First-principles data

SrGeTeO6 in P312, no. 149, (2-1-12)-oriented surface by r²SCAN => ionization potential (IP) 6.66 eV
bilayer Ruddlesden-Popper Sr3Mo2O7, (001)-oriented surface by r²SCAN => H2O adsorption energy using the regularized-restored SCAN (r²SCAN) functional -1.12 eV, NH3 adsorption energy using the regularized-restored SCAN (r²SCAN) functional -0.70 eV, r2SCAN adsorption energy difference (H2O minus NH3) -0.414 eV
Ca8Y in I4/mmm, (301) surface by r²SCAN => work function Φ 3.03 eV
cesium uranium molybdenum oxide (Cs4U3Mo3O20) in P1, no. 1 by HSE => computed energy band gap 4.23 eV